Formula  System  Functional  Remark  Result
H-covered Si(001)-2×1  reaction H* + H* → H2(g) (recombinative desorption) with one atom from each of two neighbouring top atoms that aren't dimerised (SiH-H and GeH-H), 2.36 nm² cell  transition-state theory on ωB97M-V//r²SCAN+rVV10 with a CCSD(T) cluster correction  r2SCAN+rVV10 missed its lab check on barriers; a lower path may exist  log10 of the rate constant in s⁻¹ at 400 °C -6.1; log10 of the rate constant in s⁻¹ at 600 °C -1.6; log10 of the rate constant in s⁻¹ at 800 °C 1.2; log10 of the rate constant in s⁻¹ at 1000 °C 3.2
α-cristobalite SiO2(101) with 4.9 single silanols per nm²  etch step (*O)3SiF + H2O(g) + H2O(g) → (*O)2SiF(OH) + *OH + H2O(g) (H2O breaking the Si-O back bond, with a second H2O as the proton's relay), 1.63 nm² cell  transition-state theory on RPBE//r²SCAN+rVV10  r2SCAN+rVV10 missed its lab check on barriers; the products lie above the transition state  log₁₀ of the surface reaction rate constant k (s⁻¹) from the adsorbed state at 25 °C -16.8; log₁₀ of the surface reaction rate constant k (s⁻¹) from the adsorbed state at 250 °C -5.0; log₁₀ of the surface reaction rate constant k (s⁻¹) from the adsorbed state at 600 °C 1.2
bare Si(001)-2×1 surface  reaction AsH2C(CH3)3(g) → AsHC(CH3)3* + H* (dissociative adsorption; AsHC(CH3)3 goes to the Si atom and H to the Ge atom) at the two atoms of one dimer (bare Si and bare Ge), cell cross-section 2.36 nm² parallel to the surface  transition-state theory on RPBE//r²SCAN+rVV10  r2SCAN+rVV10 missed its lab check on barriers  log10 k (s⁻¹) for barrier crossing from the adsorbed state, 400 °C 8.1; log10 k (s⁻¹) for barrier crossing from the adsorbed state, 600 °C 9.2; log10 k (s⁻¹) for barrier crossing from the adsorbed state, 800 °C 9.9; log10 k (s⁻¹) for barrier crossing from the adsorbed state, 1000 °C 10.4
amorphous InGaZnO4 with 6.9 OH per nm²  reaction O-SnMe3* + H2O → O-SnMe2(OH)* + CH4 (co-reactant's ligand exchange; following O-H* + SnMe4 → O-SnMe3* + CH4; the grafted Sn is bonded to one O of the surface), 1.16 nm² cell  transition-state theory on HSE06-D3(BJ)//r²SCAN+rVV10  r2SCAN+rVV10 missed its lab check on barriers; a lower path may exist; one patch of a glass that a learned potential made  log10 k (s⁻¹) for barrier crossing from the adsorbed state, 300 °C -0.6; log10 k (s⁻¹) for barrier crossing from the adsorbed state, 400 °C 1.3